With DFT-HSE06, we obtain for the Sc_Ga–Ca_Ga pair in wurtzite GaN (charge 0, spin 1/2, about C1 symmetry, nucleus: N with 3 Ga at 1.96 to 1.99 Å and 1 Ca at 2.25 Å, with the most spin) a p-orbital spin population in the atom's PAW sphere of 0.508 electrons.
With DFT-HSE06, we obtain for the Be_Ga–Al_Ga pair in β-Ga2O3 (C2/m) (charge 0, spin 1/2, on the Ga site with 4 O at a mean 1.84 Å and the Ga site with 6 O at a mean 2.00 Å, about C1 symmetry, nucleus: O with 1 Be at 1.60 Å and 2 Ga at 1.83 to 1.94 Å, 2.7 Å from the atom with the most spin, the lower in isotropic coupling's size of 2 such) a p-orbital spin population in the atom's PAW sphere of 0.019 electrons.
With DFT-HSE06, we obtain for the H_i–V_O pair in theta-Al2O3 (C2/m) (charge 0, spin 1/2, on the O site with 3 Al at a mean 1.79 Å, about Cs symmetry, nucleus: O with 3 Al at 1.76 to 1.86 Å, 1.76 Å from the atom with the most spin, mean of 2 alike) (remark: this charge is never the stable one) a p-orbital spin population in the atom's PAW sphere of 0.023 electrons.
With DFT-HSE06, we obtain for the N_i–Sc_Al pair in wurtzite AlN (charge +2, spin 1/2, about Cs symmetry, nucleus: N with 3 Al at 1.86 to 1.91 Å and 1 Sc at 2.02 Å, 2.8 Å from the atom with the most spin, mean of 2 alike) a p-orbital spin population in the atom's PAW sphere of 0.013 electrons.